WMoSeTeS2 (P3m1)
functional: PET-OMat-S (machine-learned potential)
remark: doubtful: it includes the strain energy of another functional's geometry
energy relative to the composition-weighted average of WMoSeTe3 and WMoSeS3 in their P3m1 forms: 17.50 meV/atom